Calculated properties

Ca2HfZrSbP3 in Pm, No. 6, under 2 GPa pressure by PET-MAD-S 1.6 (machine-learned potential) → volume per atom 22.2 Å^3/atom
AlSF in P4/nmm, No. 129 by r²SCAN → volume per atom 13.8 Å^3/atom